Within HSE06 + spin-orbit coupling, the junction between In₀.₅Ga₀.₅As₀.₆₈₇₅P₀.₃₁₂₅ and InGaAs (25% In) on a (001) In₀.₂₅Al₀.₇₅As substrate is found to have an electron barrier from the first layer into the second layer of -0.0892 eV, a hole barrier from the first layer into the second layer of -0.105 eV, a theoretical band gap of the first layer of 1.05 eV and a theoretical band gap of the second layer of 0.860 eV.
pyrochlore bismuth tin oxide in Fd3̄m, No. 227 was studied in r²SCAN, where its shear modulus of elasticity equals 80 GPa and its tensile modulus equals 208 GPa.
a film of Pm3̄m ScRh₃(100) on Fm3̄m Cu(100), lattice match 2 was studied in r2SCAN+rVV10, where its work of separation equals 3.59 J/m^2, its shortest interatomic distance across the interface equals 2.39 angstrom and its ΔΦ (film relative to the substrate) equals 0.395 eV.
Within HSE06 + spin-orbit coupling, the junction between AlGaP (50% Al) and Al₀.₅Ga₀.₅P₀.₉₃₇₅Sb₀.₀₆₂₅ on a (001) GaP substrate is found to have an electron barrier from the first layer into the second layer of -0.0304 eV, a hole barrier from the first layer into the second layer of -0.349 eV, a theoretical band gap of the first layer of 2.21 eV and a theoretical band gap of the second layer of 1.83 eV.
a film of I4/mmm In(110) on Fm3̄m Ni(110), lattice match 4 was studied in r2SCAN+rVV10, where its work of separation equals 2.83 J/m^2, its shortest interatomic distance across the interface equals 2.56 angstrom and its ΔΦ (film relative to the substrate) equals -0.137 eV.
the P2₁/m TiS₃(001)/R3̄c Al₂O₃(011̄2) interface was studied in r2SCAN+rVV10 with HSE06 band edges, where its hole barrier from the film into the substrate equals 1.78 eV and its electron barrier from the substrate into the film equals -5.33 eV.
PrRu₂Ge₂ in I4/mmm, No. 139 was studied in r²SCAN, where its −ΔE for reaction with Mg(s) equals 0.07 eV per Mg atom and its first-step mass gain due to Mg uptake equals 28.6 %.
Within r2SCAN+rVV10, a film of Pnma Co₂Si(101) on Ia3̄ Dy₂O₃(110) is found to have a shortest interatomic distance across the interface of 1.68 angstrom and an interface dipole potential step ΔV of 2.62 eV.
a film of Pm3̄m TmAu(110) on F4̄3m CdSe(110) was studied in r2SCAN+rVV10, where its shortest interatomic distance across the interface equals 2.68 angstrom and its interface dipole potential step ΔV equals -0.966 eV.
Within r²SCAN, the (102) surface plane of lanthanum copper oxyselenide (LaCuOSe) in P4/nmm, No. 129 is found to have a surface formation energy of 0.60 J/m^2.
Within r2SCAN+rVV10 with HSE06 band edges, Fm3̄m BaO(100) contacted by Fm3̄m Ca(100) (remark: this method failed a lab check: a barrier's change between two metals on one substrate) is found to have an electron injection barrier of 0.0498 eV and a hole injection barrier of 3.18 eV.
Pna21 MgGeN2(010) on P2/c Lu2WO6(100) was studied in r2SCAN+rVV10 with HSE06 band edges, where its hole barrier from the film into the substrate equals 2.12 eV and its electron barrier from the substrate into the film equals 1.55 eV.
Within r2SCAN+rVV10 with HSE06 band edges, P41212 SiO2(001) on I4/mmm Ca4P2O(001) is found to have a hole barrier from the film into the substrate of -4.60 eV and an electron barrier from the substrate into the film of 0.922 eV.
beta″-MgAl₃ was studied in r²SCAN, where its net spin moment equals 0.00 μB/atom.
Within r2SCAN+rVV10, the lithium niobate-structured LiTaO₃(112̄0)/Zn(0001) interface is found to have an equilibrium interface separation deq of 2.39 angstrom.
Pna21 ZnCl2(100) on P4/nmm CaHBr(001), fit 2 was studied in r2SCAN+rVV10, where its work of separation equals 0.208 J/m^2, its shortest interatomic distance across the interface equals 3.45 angstrom and its interface dipole potential step ΔV equals -0.00724 eV.